Simulation summary

LAK on r2SCAN geometries run on amorphous InGaZnO4 quenched at 3 K/ps, In atom (bonded to 5 O; 3.73 Å from the defect) at interstitial H (charge -1; as H on metal; nearest metals Zn at 1.6 Å, Zn at 1.8 Å, Ga at 3.0 Å, Zn at 3.4 Å and Zn at 3.4 Å) (remark: such values missed their lab check, which had only other elements; a learned potential made the glass; usually not the lowest form at this charge; includes a lasting rearrangement of the glass) finished: quadrupole coupling C_Q of ¹¹⁵In = 209 MHz
r2SCAN on HSE06 geometries run on HfZrO4 [Pc, monoclinic], Fe substituting for Hf, polar orthorhombic phase, Hf and Zr in alternate (001) planes, charge -1, spin 5/2, about C1 symmetry, nucleus: O with 2 Zr at 2.10 to 2.23 Å, 1 Fe at 2.17 Å and 1 Hf at 2.24 Å, 2.17 Å from the atom with the most spin (remark: in a test radical the isotropic part was over 25% off the all-electron value) finished: isotropic ¹⁷O hyperfine coupling a = -10.0 MHz, axial ¹⁷O hyperfine coupling b (A∥ = a + 2b) = -2.92 MHz
harmonic transition-state theory on RPBE//rev-vdW-DF2 run on MoO(OH)* dissociation into MoO* and OH* on Mo(111) (remark: no saddle was found on the path) finished: log10 of the forward rate constant in s⁻¹ (200 °C) = 10.3, log10 of the forward rate constant in s⁻¹ (300 °C) = 11.1, log10 of the forward rate constant in s⁻¹ (400 °C) = 11.7, log10 of the backward rate constant in s⁻¹ (300 °C, per site at unit coverages) = 12.7
one-shot HSE06 on r2SCAN+rVV10 orbitals and geometries run on unsupported 12-cation-layer HfO2 (110) slab cleaved from the cubic Fm-3m phase, bare, held to its symmetry (remark: this method missed its lab check; keeps its phase only while its symmetry is held; the k-mesh can miss a band edge) finished: ionisation energy (from the bulk band edge, mean of both faces) = 6.27 eV